DFT results

Mg2Lu Laves phase was studied in DFT-PBEsol, where its bulk modulus equals 46 GPa.